First-principles data

mBEEF run on rhombohedral magnesium lead tin sulfide MgPb2Sn2S5 (space group R3m, #160) (remark: doubtful: it includes the strain energy of another functional's geometry) finished: formation energy from the elements = -0.62 eV/atom
DFT-PBEsol run on orthorhombic CoGeTe (space group Pbca, #61) finished: formation energy from the elements = -0.29 eV/atom